DFT results

## Ti₄Pt₂Si₃Ge (Amm2)
r2SCAN meta-GGA results
volume per atom: 14.9 Å³/atom

## Ta₅Rh₄Pd (P4/mmm)
r2SCAN meta-GGA results
volume per atom: 15.7 Å³/atom